formula	case	method	remark	silicon 2p3/2 ionisation energy referred to the adsorbate-free surface's vacuum level after calibration against a single measured line [eV]	Si 2p3/2 relative binding energy (substrate line set to zero) [eV]	initial-state component of the Si 2p3/2 binding energy shift with respect to the substrate line [eV]	core-hole screening contribution to the Si 2p3/2 BE shift relative to the substrate signal [eV]
Si(100)-(2×1) with the dangling bond of every dimer atom saturated by one H	Si atom (in C8H11O2Si; bonded to 2 O and C, and to Si of the surface) of the adsorbed product of the step Si-H* + SiPh(OMe)3 → Si-SiPh(OMe)2* + MeOH, 0.85 nm⁻² coverage	r2SCAN ΔSCF on r2SCAN+rVV10 geometries	its lab check passed, but had no case like this; the product may have lower forms	105.57	1.72	0.49	1.23